bare Cu(100), ordered monolayer of the phosphonic acid C18H39O3P (R-PO(OH)2 → RPO3H* + ½ H2, R = octadecyl), 5.26 molecules per nm², 2 per cell by BEEF-vdW on rev-vdW-DF2 geometries (remark: not checked against measurements; a proton has passed between the heads, so the equation gives their average form) => reaction energy per molecule relative to the uncoated surface and gas-phase molecules (negative = favorable) -2.25 eV
low-density amorphous InGaZnO4 (4.75 g/cm³), O atom (neighbours Ga at 1.83 Å (which has 3 O), In at 2.03 Å (5 O), Zn at 2.10 Å (4 O); 3.14 Å from the defect) at an O vacancy (charge 0; the missing O was bonded to 1 In, 1 Ga and 1 Zn; nearest metals In at 1.6 Å, Ga at 1.7 Å, Zn at 1.8 Å, In at 3.7 Å and Zn at 4.0 Å) by LAK on r²SCAN geometries (remark: such values missed their lab check; a learned potential made the glass) => ¹⁷O QCC (C_Q) -4.61 MHz, EFG asymmetry parameter η 0.66